Task: estimate the ωB97M-V//r2SCAN+rVV10 result for the reaction H2(g) + Cl* → H* + HCl(g) (exchange with a surface group; the molecule's H atom bonds to the surface group's Cl atom, and the rest of the molecule stays on the surface) at a surface Ga atom on H-passivated GaN(0001), except at the reaction site (0.75 ML H coverage, H on an adjacent Ga, 1.05 nm² surface cell) (remark: not checked against measurements).
Answer: E_ads before reaction (negative = bound) -0.31 eV and reaction energy from separated reactants to separated products 1.14 eV

Q: What does PBEsol on HSE06 geometries give for Zn on Al's site in α-Al2O3 [R-3c] (charge 0, spin 1/2, about C1 symmetry, nucleus: O with 3 Al at 1.85 to 1.94 Å and 1 Zn at 2.11 Å, 2.6 Å from the atom with the most spin) (remark: not a gapped ground state in this method)?
A: The Fermi contact hyperfine coupling a_iso of ¹⁷O is -7.86 MHz, the A_dip(¹⁷O) (A∥ = A_iso + 2A_dip) is -15.1 MHz, the C_Q(¹⁷O) is 2.34 MHz and the Voronoi spin population of the atom is 0.095 electrons.

Task: estimate the RPBE-D3//r2SCAN+rVV10 result for a substrate-free MoS2 monolayer with sulfur vacancies on 1/16 of its top-face S sites and adsorbed H2 (coverage 0.72 per nm², reacted: split into 2 × H (on Mo), 1 H-H bond opened) (remark: not checked against measurements; other products may be lower).
Answer: reactive adsorption energy relative to the gas-phase molecule (negative = exothermic) -0.16 eV

Q: What does DD-r2SCAN give for S on Si's site in 4H-SiC [P63mc] (on the quasi-cubic site of Si, net spin 1 μB at charge +1 and 0 μB at charge 0) (remark: the same atoms are lower as another defect)?
A: The charge-state transition level (+/0) referenced to the VBM is 2.40 eV and the charge-state transition level (+/0) under the CBM is 1.10 eV.
Measurements on SiC (4H, P63mc) find a defect level below the conduction band of 275 meV (for S, donor, shallower level, assigned to hexagonal site, Hall effect).

Task: estimate the transition-state theory on HSE06-D3(BJ)//r2SCAN+rVV10 result for the reaction Ru(tmm)(CO)3 → Ru(tmm)(CO)2* + CO (Ru(tmm)(CO)3 = tricarbonyl(trimethylenemethane)ruthenium) at a full inhibitor layer of (3-aminopropyl)triethoxysilane (bound by APTES + H* → SiC7H18NO2* + C2H6O; 1.4 per nm²) on amorphous SiO2 with 4.1 OH per 100 Å² of surface (surface cell area 1.45 nm², p = 10 Pa) (remark: not checked against measurements; from a constrained structure, not a true saddle; one patch of a glass that a learned potential made; other bonds change too; the slab has a lower form; with estimated vibrations).
Answer: log10(r_net / s⁻¹) per site at 150 °C, competing reactions neglected -21.9, log10(r_net / s⁻¹) per site at 250 °C, competing reactions neglected -18.0 and log10(r_net / s⁻¹) per site at 350 °C, competing reactions neglected -15.4

Task: estimate the rev-vdW-DF2 result for CH3I adsorbed on W(110) (remark: this method missed its lab check on binding energies).
Answer: harmonic-oscillator adsorption free energy at 10 Pa, 200 °C -0.11 eV, harmonic-oscillator adsorption free energy at 10 Pa, 300 °C 0.12 eV and harmonic-oscillator adsorption free energy at 10 Pa, 400 °C 0.34 eV

Q: What does DD-PBE0 on HSE06 geometries give for a N dopant on an O site in HfO2 (hafnium(IV) oxide) [Pca21] (charge +2, spin 1/2, on the O site with 3 Hf at a mean 2.10 Å, about C1 symmetry, nucleus: O with 4 Hf at 2.13 to 2.28 Å, 2.49 Å from the atom with the most spin) (remark: the electron may be partly the host's own)?
A: The Fermi contact hyperfine coupling a_iso of ¹⁷O is -5.65 MHz, the A_dip(¹⁷O) (A∥ = A_iso + 2A_dip) is -2.69 MHz, the C_Q(¹⁷O) is -1.48 MHz and the Voronoi spin population of the atom is 0.014 electrons.

Q: What does r2SCAN-D4//ωB97X-D3(BJ) give for the reactant complex of the gas-phase ligand exchange MoH2Cp2 + Al(CH3)2Cl → MoHCp2Cl + AlH(CH3)2 (multiplicity = 1) (remark: not checked against measurements)?
A: The H(298 K) − ΣH(free reactants, 298 K) is -81.9 kJ/mol.

Q: What does HSE give for an O vacancy in a stack of monoclinic HfO2(010) between Mo(110) electrodes with 5.6 more O per nm² (9.4 Å from the electrode's outer plane at interface 1, in the monoclinic HfO2, at a site bonded to 4 Hf, 9.4×10¹³ per cm²) (remark: one site in one model; not checked against measurements)?
A: The defect formation energy for electrons exchanged with the electrode Fermi level, with respect to O2 molecules is 6.48 eV, the energy change on transferring O from this site to an interstitial site within the gate metal (negative if favorable) is 5.97 eV and the ΔE(O: this site → nearer interface), negative if favorable is 2.79 eV.

Q: What does r2SCAN+rVV10//rev-vdW-DF2 give for the reaction Ti(NH)Br3* + H* → Ti(NH)Br2* + HBr* on N/Ti-terminated TiN(100) (remark: the same calculation in rev-vdW-DF2 missed its lab check; freeing the products takes more than this barrier; a reactant or product has no intact minimum)?
A: The activation energy relative to the separately adsorbed reactants is 2.15 eV.

Task: estimate the CCSD(T)//ωB97X-D3(BJ) result for the gas-phase dissociative ionization e⁻ + BMe(NH3) → B(NH3)⁺ + CH3 + 2 e⁻ (remark: not checked against measurements).
Answer: 0 K thermochemical threshold energy 9.47 eV

Task: estimate the scalar-relativistic LDA result for a single gas-phase pair of neutral Hf and Os atoms (CM-frame energies, classical scattering off the repulsive wall of the lowest electronic state found) (remark: not checked against measurements).
Answer: σ_m at 100 eV 4.87 Å², σ_m at 300 eV 3.41 Å², σ_m at 1000 eV 2.11 Å² and σ_m at 3000 eV 1.26 Å²